DFT results

With PET-MAD-S 1.6+D3(BJ) (machine-learned potential), we obtain for B4N3As (P-6m2, #187) an average volume per atom of 11.9 Å^3/atom.